DFT results

Compound; Space group; Case; Theory; Remark; Result
orthorhombic NiPtSi4; P21212; -; optB88-vdW; -; volume 15.3 Å³/atom
rhombohedral BaBi2Ga2O7; R32; -; GGA-PBEsol; -; calculated smallest direct gap 3.241 eV
tetragonal Cs2US4; I4/mmm; -; GGA-PBEsol; -; lowest optical phonon at the zone centre (negative if imaginary) 48.48 cm⁻¹
rhombohedral In3Se4; R-3m; -2.4% [1-100] uniaxial strain; HSE12s; -; density of states within about 0.2 eV of the Fermi level 0.151 states/eV per atom
rhombohedral BaOsF6; R-3m; external pressure of 10 GPa; HSE06; -; calculated band gap 2.13 eV
orthorhombic Nd2Co2Al; Immm; external pressure of 20 GPa; SOGGA; -; "spin polarisation near the Fermi level 76.54 %; largest spin moment on one atom 2.826 μB"
cubic OsGe; P213; -; r²SCAN; -; volume 14.8 Å³/atom
tetragonal ordered Ta0.5Nb0.5Mo4; P4/m; -0.5% equibiaxial strain in (100); r²SCAN; -; "lattice constant c 3.158 Å; density 10.80 g/cm³; mean distance to the nearest neighbour 2.728 Å; shortest distance from Ta to its first shell of neighbours 2.763 Å; longest distance from Ta to its first shell of neighbours 2.778 Å; strain normal to the (100) plane 0.465 %"
LaYMn2Al6; Fm-3m; -; mBEEF; -; volume 18.6 Å³/atom
In3AlAs2Sb2; Pmm2; -; PET-MAD-S 1.6 (machine-learned potential); without LO-TO splitting; highest zone-center phonon 326 cm-1
Zr2Co2Cu; Immm; -; PET-OMat-S (machine-learned potential); -; lowest optical phonon at the zone centre (negative if imaginary) 128.3 cm⁻¹
monoclinic CsH3Cd2S2O10; C2/m; -; r²SCAN; -; "shear modulus (Hill average) 19.26 GPa; Young's modulus (Hill average) 48.64 GPa; Poisson's ratio (Hill average) 0.263; longitudinal speed of sound in a polycrystal 3.791 km/s; transverse speed of sound in a polycrystal 2.150 km/s"